DFT results

Compound	Space group	Functional	Remark	ΔE_mix vs. C2/m AsSeCl and C2/m AsTeCl [meV per atom]
As2TeSeCl2	P-1, no. 2	DFT-LDA	doubtful: it includes the strain energy of another functional's geometry	5.192
As4TeSe3Cl4	P1, no. 1	HSE06+D3(BJ)	doubtful: it includes the strain energy of another functional's geometry	5.183